Computed values

formula; symmetry; method; result
Sn3Si5; Cm; DFT (r2SCAN); mean interatomic distance between silicon and its 4 nearest neighbouring atoms 2.493 Å
Si3Ge9N16; P1; DFT (LDA); mean interatomic distance between silicon and its 4 nearest neighbouring atoms 1.731 Å
Si5Ge11; Pm; DFT (r2SCAN); mean interatomic distance between silicon and its 4 nearest neighbouring atoms 2.394 Å
ordered Si2.5Ge0.5N4; Pm; DFT (PBEsol); "mean interatomic distance between silicon and its 4 nearest neighbouring atoms 1.744 Å; mean interatomic distance between germanium and its 4 nearest neighbouring atoms 1.816 Å"
ordered Sn0.5Ge1.5SiN4; Pm; DFT (PBE); mean interatomic distance between silicon and its 4 nearest neighbouring atoms 1.761 Å
ordered Ge1.5Si0.5HfN4; C2; DFT (LDA); "mean interatomic distance between silicon and its 4 nearest neighbouring atoms 1.745 Å; mean interatomic distance between hafnium and its 4 nearest neighbouring atoms 2.105 Å"
Si3CO8; C2; DFT (PBEsol); "mean interatomic distance between silicon and its 4 nearest neighbouring atoms 1.626 Å; mean interatomic distance between carbon and its 4 nearest neighbouring atoms 1.388 Å"
SiGeN2O; P21; DFT (PBEsol); "mean interatomic distance between silicon and its 4 nearest neighbouring atoms 1.708 Å; mean interatomic distance between germanium and its 4 nearest neighbouring atoms 1.814 Å"
GeSi2O6; C2; DFT (PBEsol); mean interatomic distance between silicon and its 4 nearest neighbouring atoms 1.628 Å
Sn6Ge3PbSi2; C2; DFT (PBE); "mean interatomic distance between silicon and its 4 nearest neighbouring atoms 2.645 Å; mean interatomic distance between lead and its 4 nearest neighbouring atoms 2.896 Å"
ordered GeSn0.5Si1.5N4; Cm; DFT (PBE); "mean interatomic distance between silicon and its 4 nearest neighbouring atoms 1.897 Å; mean interatomic distance between tin and its 4 nearest neighbouring atoms 2.095 Å"
Ge3SiC; Cm; DFT (LDA); "mean interatomic distance between silicon and its 4 nearest neighbouring atoms 2.248 Å; mean interatomic distance between carbon and its 4 nearest neighbouring atoms 2.025 Å"
Sn4Si7Ge; Cm; DFT (PBEsol); "mean interatomic distance between silicon and its 4 nearest neighbouring atoms 2.479 Å; mean interatomic distance between germanium and its 4 nearest neighbouring atoms 2.525 Å"
ordered Sn0.5Si0.25Ge0.25; Imm2; DFT (PBE); mean interatomic distance between silicon and its 4 nearest neighbouring atoms 2.582 Å
ordered Sn1.2Ge1.6Si0.2C; Pm; DFT (PBEsol); "mean interatomic distance between silicon and its 4 nearest neighbouring atoms 2.466 Å; mean interatomic distance between carbon and its 4 nearest neighbouring atoms 2.239 Å"
Ge3Si3N8; C2; DFT (PBE); mean interatomic distance between silicon and its 4 nearest neighbouring atoms 1.759 Å